According to LDA, Pt5Au [P4/mmm] has a volume of 15 A^3/atom.